Task: estimate the r²SCAN result for Sc2RuAl3 [R-3m].
Answer: free-carrier plasma frequency 4.14 eV, rms Fermi velocity ⟨v_F²⟩^(1/2) 4.24 ×10⁵ m/s, product of electrical resistivity ρ and carrier mean free path λ 12.8 ×10⁻¹⁶ Ω m², lowest plasma frequency ω_p 4.07 eV, plasma frequency along the direction where it is highest 4.27 eV and product of bulk resistivity and mean free path (ρ_0λ) along the optimal axis 11.7 ×10⁻¹⁶ Ω m²